{"compound": "SrInGeH", "space_group": "P3m1, trigonal", "system": "neutral V_In, 36-atom cell, from the pure elements", "method": "SevenNet-l3i5 (machine-learned potential)", "defect formation energy [eV]": 1.3}
{"compound": "SrTl", "system": "(110) slab, about 8 Å thick, with Ba for the outermost Sr", "method": "WC", "remark": "doubtful", "electronic density of states near the Fermi level (within about 0.2 eV) [states/eV per atom]": 0.530}
{"compound": "MgSc2B6", "space_group": "P6/mmm", "method": "DFT-r2SCAN", "formation energy [eV atom⁻¹]": -0.7}
{"compound": "Fe6B2Si", "space_group": "Immm, orthorhombic", "system": "Co_Fe (10-fold site), 1 in 24", "method": "DFT-r2SCAN", "electronic density of states near the Fermi level (within about 0.4 eV) [states/eV per atom]": 0.595, "spin polarization ratio near the Fermi energy [%]": -37.16, "total spin magnetic moment of the cell [μB]": 53.02, "largest local magnetic moment (spin contribution) [μB]": 2.633}
{"compound": "Y2Ir3Ga", "space_group": "P63/mmc, hexagonal", "system": "Zn_Ga, 1 in 6", "method": "OFR2", "remark": "doubtful: it includes the strain energy of another functional's geometry", "substitutional energy [eV]": 0.7}
{"compound": "tungsten tetraboride", "space_group": "P63/mmc, hexagonal", "system": "neutral H_i, 40-atom cell, W-rich", "method": "TPSS", "remark": "doubtful: it includes the strain energy of another functional's geometry", "defect formation energy [eV]": 0.8}
{"compound": "Ti3FePd12", "space_group": "P-6m2, hexagonal", "system": "neutral B_i, 48-atom cell", "method": "DFT-r2SCAN", "electronic density of states near the Fermi level (within about 0.4 eV) [states/eV per atom]": 0.366, "spin polarization ratio near the Fermi energy [%]": -26.98, "largest local magnetic moment (spin contribution) [μB]": 3.620}
{"compound": "LaIrSn3(100) slab", "space_group": "I4mm, tetragonal", "system": "4.8 Å film", "method": "DFT-r2SCAN", "avg. NN distance rNN [Å]": 2.744, "vertical distance between the film's topmost and bottommost nuclei [Å]": 3.895, "minimum atomic pair distance r_min [Å]": 2.614}
{"compound": "potassium calcium trichloride", "space_group": "Cmcm, orthorhombic", "system": "Bi_Ca, 1 in 6", "method": "r2SCAN+D3(BJ)", "total spin magnetic moment of the cell [μB]": 1, "largest local magnetic moment (spin contribution) [μB]": 0.409}
{"compound": "LiVSe2", "space_group": "R3m, rhombohedral", "system": "Sn_V, 1 in 7", "method": "r2SCAN+rVV10", "total spin magnetic moment of the cell [μB]": 11, "largest local magnetic moment (spin contribution) [μB]": 2.000}
{"compound": "hexagonal perovskite Ba5Nb4O15", "system": "Ni_Nb (3-fold site), 1 in 4", "method": "DFT-HSE06", "substitutional energy [eV]": 10.8}
{"compound": "orthorhombic gadolinium orthochromite(001) slab", "system": "10.5 Å film", "method": "MACE-MPA-0+D3(BJ) (machine-learned potential)", "remark": "not the ground state", "γ_surf [J/m2]": 2.0}
{"compound": "Au5Ga2Pb2", "space_group": "C2/m, monoclinic", "method": "PET-MAD-S 1.6 (machine-learned potential)", "mean atomic volume [Å³ per atom]": 21}
{"compound": "ScAl2N3", "space_group": "P3m1, trigonal", "system": "neutral V_Sc (site 2 of 2), 48-atom cell", "method": "DFT-PBEsol", "average outward displacement of the defect's nearest neighbors [Å]": 0.100, "maximum host-atom displacement [Å]": 0.240}
{"compound": "Nb2WAlC2", "space_group": "P3m1, trigonal", "system": "neutral V_W (6-fold site), 48-atom cell, from the pure elements", "method": "TM", "remark": "doubtful: it includes the strain energy of another functional's geometry", "defect formation energy [eV]": 2.0}
{"compound": "TiTaC", "space_group": "R3m", "method": "r2SCAN-L", "electronic density of states near the Fermi level (within about 0.4 eV) [states/eV per atom]": 0.655}
{"compound": "VNICl3", "space_group": "P-1, triclinic", "system": "2D sheet, 2 layers", "method": "r2SCAN+D3(BJ)", "ionization potential [eV]": 6.8}
{"compound": "Ba2HgPSb", "space_group": "P-1, triclinic", "system": "neutral V_Hg, 30-atom cell, from the pure elements", "method": "DFT-PBEsol", "defect formation energy [eV]": 1.3}
{"compound": "ordered Ga0.5Al0.5N(010) slab", "space_group": "Pna21, orthorhombic", "system": "15.7 Å film", "method": "DFT (LDA)", "electron affinity (EA) [eV]": 3.6}
{"compound": "Tl2Se5", "space_group": "C2/m, monoclinic", "method": "PET-OMat-S (machine-learned potential)", "remark": "without LO-TO splitting", "maximum zone-center phonon frequency (no LO-TO splitting) [cm^-1]": 242}
{"compound": "RaSr3S4", "space_group": "Cmmm, orthorhombic", "method": "DFT-PBEsol", "bulk modulus [GPa]": 50}
{"compound": "6H-zinc monosulfide", "space_group": "P63mc, hexagonal", "system": "As_Zn (site 2 of 3), 1 in 24", "method": "DFT-HSE06", "calculated largest Eg near the Fermi energy [eV]": 1.387, "calculated gap between the highest occupied and lowest unoccupied levels [eV]": 0.262, "total spin magnetic moment of the cell [μB]": 1, "largest local magnetic moment (spin contribution) [μB]": 0.342, "experiment": "undoped ZnS (6H, P63mc): band gap = 3.84 eV"}
{"compound": "Mg2Hg2Pb3GeAs8", "space_group": "C2, monoclinic", "method": "DFT-HSE06", "calculated bandgap energy [eV]": 0.0}
{"compound": "VRh", "space_group": "P4/mmm", "system": "W substituting for V, 1 in 16", "method": "optB88-vdW", "remark": "doubtful: it includes the strain energy of another functional's geometry", "substitutional energy [eV]": 0.5}